crystal & space group & case & theory & remark & surface energy [J/m²] \\
\hline
(312)-oriented Fe$_6$IrSi surface & P4/mmm, tetragonal & - & r2SCAN & - & 2.43 \\
(211)-oriented MgCdGe$_2$P$_4$ surface & I$\bar{4}$, tetragonal & - & r2SCAN+rVV10 & - & 0.99 \\
(130)-oriented BaYCuS$_3$ surface & Cmcm, orthorhombic & - & r2SCAN+rVV10 & - & 0.65 \\
(110)-oriented V$_{13}$Re$_2$ surface & P$\bar{1}$, triclinic & - & r2SCAN & - & 2.93 \\
(11$\bar{3}$)-oriented Ba$_3$MoO$_6$ surface & P2$_1$/c, monoclinic & - & r2SCAN+U & - & 0.63 \\
(110)-oriented A15 V$_3$As surface & - & - & r2SCAN & - & 2.34 \\
HgWN2 & P63/mmc & (10-15) surface & r2SCAN & perhaps lowered by a distortion & 0.30 \\
(211)-oriented BaSr$_3$Ti$_4$O$_{12}$ surface & I4mm, tetragonal & - & r2SCAN & - & 1.16 \\
(20$\bar{1}$)-oriented Sc$_2$ZnSi$_2$ surface & C2/m, monoclinic & - & r2SCAN & - & 1.20 \\
(100)-oriented Cs$_2$SnTe$_5$ surface & I4/mcm, tetragonal & - & r2SCAN+rVV10 & - & 0.26 \\
(21$\bar{3}$1)-oriented Sr$_4$HfO$_6$ surface & R$\bar{3}$c, rhombohedral & - & r2SCAN & - & 1.03 \\
(0001)-oriented LaMg$_2$P$_2$ surface & P$\bar{3}$m1, trigonal & - & r2SCAN & - & 0.77 \\